Computed values

Calculations on the complex of WH4Cl with SiH3Cl formed when WH3Cl2 and SiH4 exchange ligands in the gas phase (spin doublet) with ωB97X-D3(BJ) yield a H-Si Mayer bond order (shorter additional bond between the two reactants) of 0.27, a H-Si distance (longer additional bond between the two reactants) of 1.86 Å, a H-Si Mayer bond order (longer additional bond between the two reactants) of 0.27, a total Hirshfeld charge on the first reactant's atoms of -0.04 e and a net spin population on the first reactant's atoms of 0.97.